crystal & symmetry & case & functional & remark & result \\
\hline
FePb2TaSe6 & Fm-3m & - & r²SCAN & doubtful: it includes the strain energy of another functional's geometry & formation energy -0.3 eV per atom \\
CdHg4S5 & I-4m2 & - & Stillinger-Weber (force field) & without LO-TO splitting & highest zone-center phonon frequency 365 cm⁻¹ \\
VCr2O6 & P-42_1m & - & r²SCAN & doubtful: it includes the strain energy of another functional's geometry & energy relative to the P42/mnm order -3.896 meV/atom \\
SnGeSe2 & - & sheet, uniaxially strained in-plane by +1.6%, normal to a shortest lattice vector & CHGNet 0.3.0 (machine-learned potential) & - & lowest optical phonon at the zone centre (negative if imaginary) 21.99 cm⁻¹ \\
MgFBr & P6_3/mmc & uniaxial strain ∥ [1-100]: +2.4% & optB88-vdW & - & mean electron effective mass 0.38 electron masses \\
La2O3 & P6/mmm & under biaxial strain of +2% in the (0001) plane, other dimensions fixed & PBE & - & energy relative to the unstrained cell 10.53 meV/atom; mean in-plane stress, positive in tension 3.480 GPa \\
PbBrI & P3m1 & under biaxial strain of +1.6% in the (0001) plane, other dimensions fixed & GW (G0W0@PBE) & - & calculated smallest direct gap 3.453 eV \\
Ca2MgF6 & Immm & - & PBEsol & - & formation energy -3.8 eV per atom \\